Compound & Space group & Functional & Result \\
\hline
tetragonal SnCoBa & P4/nmm, No. 129 & r2SCAN+rVV10 & magnitude of the Co quadrupole coupling constant 16.9 MHz; highest Co NQR frequency 3.62 MHz; V_zz(Sn) 2.58 ×10²¹ V/m²; asymmetry parameter of the electric field gradient at Sn 0.59 \\
monoclinic CoCuLi2F6 & P2_1/c, No. 14 & r2SCAN+U & magnitude of the Cu quadrupole coupling constant 106 MHz; highest Cu NQR frequency 53.1 MHz; V_zz(Co) 9.71 ×10²¹ V/m²; asymmetry parameter of the electric field gradient at Co 0.39; magnitude of the Co quadrupole coupling constant 98.6 MHz; highest Co NQR frequency 20.8 MHz \\